{"formula": "gaseous SeCl(NiPr2)", "case": "name: chloro(diisopropylamido)selenium", "xc": "ωB97M-V//ωB97X-D3(BJ)", "Se 4p share of the orbital emptied by vertical ionization [%]": 75, "Cl 3p share of the orbital emptied by vertical ionization [%]": 18, "root-mean-square radius of the orbital emptied by vertical ionization [Å]": 1.7}